When Hf2Ni4ZnGa [P-3m1] is calculated with PET-OMat-S (machine-learned potential), the elastic constant C44 is 57.69 GPa, the Poisson's ratio (Hill average) is 0.327, the longitudinal speed of sound in a polycrystal is 4.787 km/s, the transverse speed of sound in a polycrystal is 2.428 km/s and the elastic Debye temperature is 333.2 K.
When YCuP (110) [I41md] (6.9 Å film) is calculated with LDA, the work function is 3.68 eV.
When Cd substituting for Lu in Lu2C3N6 [R-3c] (1 in 8) is calculated with SCAN+rVV10, the net spin moment of the cell is 1 μB and the largest spin moment on one atom is 0.069 μB.
When a neutral Ag vacancy (site 3 of 5) in Ag12InSn3 [P4/mmm] (32-atom cell) is calculated with r²SCAN, the mean outward shift of the defect site's first shell of neighbours is -0.028 Å and the largest shift of a host atom is 0.053 Å.
We ran OFR2 on a Hf-on-Zr substitution in ZrNi2Al5 [C2/m] (1 in 4) (remark: doubtful) and found that its density of states within about 0.4 eV of the Fermi level is 0.303 states/eV per atom.
When BaHfP2 (11-20) [R-3m] (5.8 Å film) is calculated with r²SCAN, the work function is 3.32 eV.
We ran HSE06 on HoAu2 (001) [I4/mmm] (9.0 Å film) and found that its spin polarisation near the Fermi level is 1.92 % and its largest spin moment on one atom is 4.073 μB.
When the (100) surface of FrK2NbO4 [I-42m] (6.5 Å film) is calculated with GGA-PBEsol, the surface energy is 0.31 J/m2.